Calculated properties

formula	symmetry	theory	result
ScRuGa3	Pm-3m	r²SCAN	ω_p 3.65 eV; RMS Fermi velocity 5.65 ×10⁵ m/s; interconnect figure of merit ρλ 21.8 ×10⁻¹⁶ Ω m²
BaAu2Zn	R-3m	r²SCAN	ω_p 5.23 eV; RMS Fermi velocity 7.79 ×10⁵ m/s; interconnect figure of merit ρλ 15.5 ×10⁻¹⁶ Ω m²; ω_p,min 3.09 eV; max. plasma freq. 6.02 eV; electrical resistivity times electron mean free path (ρ·λ) for transport along the best axis 12.4 ×10⁻¹⁶ Ω m²
Pd2ZnAl	Fm-3m	r²SCAN	ω_p 8.30 eV; RMS Fermi velocity 10.4 ×10⁵ m/s; interconnect figure of merit ρλ 7.55 ×10⁻¹⁶ Ω m²
ZrNb2Ga4	I4/mmm	r²SCAN	ω_p 2.44 eV; RMS Fermi velocity 4.37 ×10⁵ m/s; interconnect figure of merit ρλ 39.1 ×10⁻¹⁶ Ω m²; ω_p,min 2.42 eV; max. plasma freq. 2.45 eV; electrical resistivity times electron mean free path (ρ·λ) for transport along the best axis 39.0 ×10⁻¹⁶ Ω m²
Nb2Se3	C2/m	r²SCAN	ω_p 1.67 eV; RMS Fermi velocity 2.47 ×10⁵ m/s; interconnect figure of merit ρλ 48.1 ×10⁻¹⁶ Ω m²; ω_p,min 1.19 eV; max. plasma freq. 1.93 eV; electrical resistivity times electron mean free path (ρ·λ) for transport along the best axis 36.3 ×10⁻¹⁶ Ω m²
Ti3AlC4	Pm-3m	r²SCAN	ω_p 4.58 eV; RMS Fermi velocity 4.81 ×10⁵ m/s; interconnect figure of merit ρλ 12.0 ×10⁻¹⁶ Ω m²
W5N6	P63/mcm	r²SCAN	ω_p 1.67 eV; RMS Fermi velocity 4.17 ×10⁵ m/s; interconnect figure of merit ρλ 78.0 ×10⁻¹⁶ Ω m²; ω_p,min 1.63 eV; max. plasma freq. 1.69 eV; electrical resistivity times electron mean free path (ρ·λ) for transport along the best axis 75.3 ×10⁻¹⁶ Ω m²
TiIr2Cu	P4/mmm	r²SCAN	ω_p 4.46 eV; RMS Fermi velocity 3.74 ×10⁵ m/s; interconnect figure of merit ρλ 10.9 ×10⁻¹⁶ Ω m²; ω_p,min 3.20 eV; max. plasma freq. 4.97 eV; electrical resistivity times electron mean free path (ρ·λ) for transport along the best axis 8.79 ×10⁻¹⁶ Ω m²
Pd2NiGa	Fmmm	r²SCAN	ω_p 2.94 eV; RMS Fermi velocity 2.93 ×10⁵ m/s; interconnect figure of merit ρλ 18.0 ×10⁻¹⁶ Ω m²; ω_p,min 2.85 eV; max. plasma freq. 3.00 eV; electrical resistivity times electron mean free path (ρ·λ) for transport along the best axis 17.7 ×10⁻¹⁶ Ω m²
Sc2Zr	C2/m	r²SCAN	ω_p 2.46 eV; RMS Fermi velocity 2.65 ×10⁵ m/s; interconnect figure of merit ρλ 22.8 ×10⁻¹⁶ Ω m²; ω_p,min 2.05 eV; max. plasma freq. 2.94 eV; electrical resistivity times electron mean free path (ρ·λ) for transport along the best axis 15.6 ×10⁻¹⁶ Ω m²
MgHfAuZn	F-43m	r²SCAN	ω_p 5.40 eV; RMS Fermi velocity 7.51 ×10⁵ m/s; interconnect figure of merit ρλ 13.0 ×10⁻¹⁶ Ω m²
CaSc2Pd9	R-3m	r²SCAN	ω_p 3.33 eV; RMS Fermi velocity 3.18 ×10⁵ m/s; interconnect figure of merit ρλ 15.6 ×10⁻¹⁶ Ω m²; ω_p,min 2.45 eV; max. plasma freq. 3.69 eV; electrical resistivity times electron mean free path (ρ·λ) for transport along the best axis 13.6 ×10⁻¹⁶ Ω m²